Computed values

Calculations on the (110) surface of antiperovskite La3InO [Pm-3m] with r2SCAN+rVV10 yield a surface energy σ of 1.3 J/m2. With r2SCAN+rVV10, we obtain for HfCu2Zn(311) surface [Fm-3m, cubic] a surface energy σ of 2.3 J/m2. With r²SCAN, we obtain for L21 ScAu2In(110) surface a surface energy σ of 1.1 J/m2.